First-principles data

bare copper(111), reaction HfCl4 → HfCl3* + Cl* at a full inhibitor layer of p-toluidine (bound by toluidine → C7H8N* + ½ H2; 4.0 per nm²), A = 1.48 nm², P = 10 Pa
functional: transition-state theory on r²SCAN+rVV10
remark: not checked against measurements; from a constrained structure, not a true saddle; the inhibitors move aside, over an unknown barrier; the top may be a constrained point on the way into the layer; with estimated vibrations
log10 of the prefactor of the reaction from the adsorbed state in s⁻¹ (250 °C): 13.1
log10 of the rate constant of the reaction from the adsorbed state in s⁻¹ (250 °C): 3.2

bare TiN(100) slab, reaction MoCl5 → MoCl4* + Cl* at a full inhibitor layer of diethyl disulfide (bound by Et2S2 → 2 C2H5S*; 2.8 per nm²), A = 1.78 nm², P = 10 Pa
functional: transition-state theory on r²SCAN+rVV10
remark: not checked against measurements; from a constrained structure, not a true saddle; its electronic state is in doubt; other bonds change too; the adsorbed precursor is ionized, so this holds only at about one per cell; the product can fall back, so it assumes a further step that takes 1 s; the top may be a constrained point on the way into the layer; with estimated vibrations
log10 of the net rate per site in s⁻¹, ignoring competing reactions (250 °C): 4.1
log10 of the net rate per site in s⁻¹, ignoring competing reactions (400 °C): 1.4
log10 of the net rate per site in s⁻¹, ignoring competing reactions (550 °C): -1.6

Si-OH/Ge-H-terminated Si0.5Ge0.5(100), every dimer having OH on its Si and H on its Ge, on alternate sides of the row, reaction MoOCl4 → MoOCl3* + Cl* (opening one of the surface's Si-Ge bonds), supercell area of 1.22 nm²
functional: rev-vdW-DF2//r²SCAN+rVV10
remark: not checked against measurements; one random arrangement of the alloy
reaction energy (from the separated reactants to the adsorbed products): -1.38 eV

bare ruthenium(0001), reaction MeSO3H → O3SMe* + H* (by O-H scission; MeSO3H = methanesulfonic acid), A = 1.01 nm², P = 10 Pa
functional: transition-state theory on r²SCAN+rVV10
remark: this method missed its lab check on sticking probabilities; a lower, reacted state exists
log10 of the net rate per site in s⁻¹, ignoring competing reactions (150 °C): 4.4
log10 of the net rate per site in s⁻¹, ignoring competing reactions (250 °C): 4.4
log10 of the net rate per site in s⁻¹, ignoring competing reactions (350 °C): 4.3
log10 of the net rate per site in s⁻¹, ignoring competing reactions (450 °C): 4.3

amorphous MoO3 with 4.1 OH per nm² (a model of molybdenum's native oxide), carrying the product of O-H* + Ru(tmm)(CO)3 → O-Ru(CO)3(tmm·H)*, reaction Ru(CO)3(tmm·H)* + H2 → RuH(CO)3* + tmm·H2, 1.46 nm² cell, gas at 10 Pa
functional: transition-state theory on r²SCAN+rVV10
remark: not checked against measurements; one patch of a glass that a learned potential made
log10 of the rate constant of desorption of the gaseous product in s⁻¹ (250 °C): 10.1
log10 of the reaction probability per collision (250 °C): -13.7

Al2O3 (amorphous, bare surface), reaction [C6H5N]H* + Ru(EtCp)2 → [C6H5N]Ru(EtCp)* + EtCpH (Ru(EtCp)2 = bis(ethylcyclopentadienyl)ruthenium) at a full inhibitor layer of aniline (bound by aniline → C6H6N* + H*; 2.7 per nm²), supercell area of 1.11 nm²
functional: optB88-vdW//r²SCAN+rVV10
remark: not checked against measurements; one patch of a glass that a learned potential made
reaction energy (from the separated reactants to the adsorbed products): 0.74 eV

amorphous Si3N4 with 4.3 NH2 and 4.3 NH per 100 Å² of surface, tetrakis(dimethylamido)hafnium adsorbed on a full inhibitor layer of phenol (bound by phenol → C6H5O* + H*; 1.7 per nm²), A = 1.16 nm², P = 10 Pa
functional: transition-state theory on r²SCAN+rVV10
remark: not checked against measurements; one patch of a glass that a learned potential made; the slab has a lower form; with estimated vibrations
log10 of the equilibrium fractional coverage by the intact molecule, ignoring reactions (250 °C): -5.2

bare c-TaN(100) (distorted), reaction MoCl5 → MoCl4* + Cl* at a full inhibitor layer of pyridine (bound by pyridine → C5H4N* + ½ H2; 5.2 per nm²), A = 1.54 nm², P = 10 Pa
functional: transition-state theory on r²SCAN+rVV10
remark: not checked against measurements; a product has no bond to the surface, and might desorb; each molecule is taken to wait as the bound ion; from a constrained structure, not a true saddle; its electronic state is in doubt; the adsorbed precursor is ionized, so this holds only at about one per cell; the ideal slab's distortion is peculiar to this cell; the product can fall back, so it assumes a further step that takes 1 s; the reference layer relaxed to a lower form; with estimated vibrations
log10 of the net rate per site in s⁻¹, ignoring competing reactions (250 °C): -13.8
log10 of the net rate per site in s⁻¹, ignoring competing reactions (400 °C): -11.4
log10 of the net rate per site in s⁻¹, ignoring competing reactions (550 °C): -9.8

methylated amorphous SiO2 with 2.8 × 10¹⁴ Si-CH3/cm² and 1.4 × 10¹⁴ OH/cm² (SiOCH model), reaction O-H* + Ir(MeCp)(chd) → O-Ir(chd)* + MeCpH (Ir(MeCp)(chd) = (1,3-cyclohexadiene)(methylcyclopentadienyl)iridium), supercell area of 1.45 nm²
functional: rev-vdW-DF2//r²SCAN+rVV10
remark: r2SCAN+rVV10 missed its lab check on barriers; one patch of a glass that a learned potential made; the slab may have a lower form
activation barrier (from the adsorbed state): 1.47 eV
transition-state energy (relative to the separated reactants): 0.77 eV

amorphous HfO2 with 6.7 OH/nm², H2O adsorbed on a full inhibitor layer of HCOOH (bound by HCOOH + OH* → CHO2* + H2O; 6.7 per nm²), supercell area of 1.19 nm²
functional: HSE06-D3(BJ)//r²SCAN+rVV10
remark: r2SCAN+rVV10 missed its lab check on layers' densities and losses; one patch of a glass that a learned potential made
molecular adsorption energy (negative if bound): -0.65 eV

Mo(110), with half a layer of O in threefold hollows (2×1), reaction Ru(tmm)(CO)3 → Ru(CO)3* + tmm* (Ru(tmm)(CO)3 = tricarbonyl(trimethylenemethane)ruthenium), 1.12 nm² cell, gas at 10 Pa
functional: transition-state theory on rev-vdW-DF2//r²SCAN+rVV10
remark: this method missed its lab check on sticking probabilities; a lower, reacted state exists; crowded by its periodic images; the product can fall back, so it assumes a further step that takes 1 s; with estimated vibrations
log10 of the net rate per site in s⁻¹, ignoring competing reactions (150 °C): -5.8
log10 of the net rate per site in s⁻¹, ignoring competing reactions (250 °C): -7.7
log10 of the net rate per site in s⁻¹, ignoring competing reactions (350 °C): -8.9
log10 of the net rate per site in s⁻¹, ignoring competing reactions (450 °C): -9.7

disordered RuO2 layer on Ru(0001), with 3.8 OH per nm² (a model of ruthenium's native oxide), inhibitor layer of butylphosphonic acid (bound by BuPO3H2 + OH* → PC4H10O3* + H2O), 1.57 nm² cell
functional: optB88-vdW//r²SCAN+rVV10
remark: r2SCAN+rVV10 missed its lab check on layers' densities and losses; its electronic state is in doubt; one patch of a glass that a learned potential made; sensitive to the site
saturation coverage (until sites run out or further molecules gain over 1.5 eV less than the first): 3.8 molecules per nm²

native oxide of Co metal (wurtzite CoO(0001) model, 5.7 bridging OH groups per nm²), reaction O-H* + Hf(NMe2)4 → O-Hf(NMe2)3* + HNMe2 (Hf(NMe2)4 = tetrakis(dimethylamido)hafnium) at a full inhibitor layer of bis(dimethylamino)dimethylsilane (bound by SiMe2(NMe2)2 + H* → SiC4H12N* + C2H7N; 2.8 per nm²), less one molecule per cell,, A = 1.40 nm², P = 10 Pa
functional: transition-state theory on r²SCAN+rVV10
remark: not checked against measurements; from a constrained structure, not a true saddle; with estimated vibrations
log10 of the net rate per site in s⁻¹, ignoring competing reactions (150 °C): -1.3
log10 of the net rate per site in s⁻¹, ignoring competing reactions (250 °C): -2.1
log10 of the net rate per site in s⁻¹, ignoring competing reactions (350 °C): -2.6

(110) face of tungsten with a half monolayer of atomic oxygen adsorbed in threefold hollow positions (2×1 periodicity), reaction [C6H6N]* + MoO2Cl2 → Cl* + [C6H6N]MoO2Cl at a full inhibitor layer of aniline (bound by aniline → C6H6N* + ½ H2; 3.5 per nm²), A = 1.70 nm², P = 10 Pa
functional: transition-state theory on rev-vdW-DF2//r²SCAN+rVV10
remark: not checked against measurements; an unconfirmed saddle; with estimated vibrations
log10 of the net rate per site in s⁻¹, ignoring competing reactions (250 °C): -15.0
log10 of the net rate per site in s⁻¹, ignoring competing reactions (400 °C): -11.9
log10 of the net rate per site in s⁻¹, ignoring competing reactions (550 °C): -9.8

amorphous TiO2 with 4.1 OH per nm², carrying the product of O-H* + RuCpEt(CO)2 → O-Ru(C5H5)(CO)2* + C2H6, H2 adsorbed, 1.46 nm² cell
functional: optB88-vdW//r²SCAN+rVV10
remark: not checked against measurements; one patch of a glass that a learned potential made
molecular adsorption energy (negative if bound): -0.12 eV

bare TiC(100) slab, tricarbonyl(trimethylenemethane)ruthenium adsorbed, supercell area of 1.21 nm²
functional: r²SCAN+rVV10
remark: a lower, reacted state exists
shortest distance from the molecule's C to the surface's C: 1.40 Å
shortest distance from the molecule's O to the surface's Ti: 2.09 Å
shortest distance from the molecule's C to the surface's Ti: 2.32 Å
elongation of the molecule's most stretched C-O bond on adsorption: 13 %
net Bader charge of the adsorbed molecule: -1.04 e